Computed values

r2SCAN+U+rVV10 gives RbMnSbCl6 in P312 a magnitude of the Mn spin magnetic moment with spin-orbit coupling of 4.50 μB.